Calculated properties

tetragonal Li1 Rb1 S1 in P4/nmm
functional: HSE06 hybrid DFT
E$_{f}$: -1.29 eV atom⁻¹

monoclinic B2 Rb2 Se7 in C2/c
functional: r2SCAN+rVV10
minimum optical phonon frequency at q = 0: 28 1/cm
maximum phonon frequency ω$_{max}$ at Γ (with NAC): 663 1/cm

orthorhombic Cl6 I2 Sn1 in Imm2
functional: HSE06 hybrid DFT
computed minimum direct band gap: 2.65 eV

trigonal Ag2 Cs1 Hg2 La1 in P$\bar{3}$m1
functional: r2SCAN meta-GGA
calculated density: 7.67 g/cm³
energy relative to competing phases: 41 meV/atom
cohesive energy: 2.16 eV atom⁻¹
electronic DOS g(E$_{F}$): 0.75 per eV per atom

BaP8 in P-1
functional: phonons at Γ and the response to a field (r2SCAN)
static dielectric constant used in AMSET: 12.4
effective polar optical phonon energy ħω_po: 16 meV

orthorhombic Al1 La3 O6 in Cmc2$_{1}$
functional: HSE06 hybrid DFT
computed minimum direct band gap: 5.85 eV

tetragonal Ag1 Al1 P4 Sn2 in I$\bar{4}$
functional: r2SCAN+rVV10
average volume per atom: 23.2 Å³/atom

Li6HgBi in R-3m, wavelength: 555, thickness: 10
functional: PBEsol, from the optical spectrum
intraband plasma frequency: 4.79 eV